DFT results

Within the Bethe-Salpeter equation (on r2SCAN's bands), monoclinic KAsS2 (Cc) is found to have a binding energy of the lowest singlet exciton by the Bethe-Salpeter equation of 0.787 eV, a height of the first bright exciton above the lowest singlet of 0.000 meV, a total oscillator strength of the first bright exciton of 1.16 per nm³, a best-polarised oscillator strength of the first bright exciton of 3.5 per nm³ and a height of the lowest singlet exciton above the lowest triplet of 299.2 meV.
Within r2SCAN+rVV10, cubic PbPdPo (P2_13) is found to have a density of 11.14 g/cm³, an energy above competing phases of 55 meV/atom, a cohesive energy of 3.60 eV/atom and a states at Fermi level of 0.35 per eV per atom.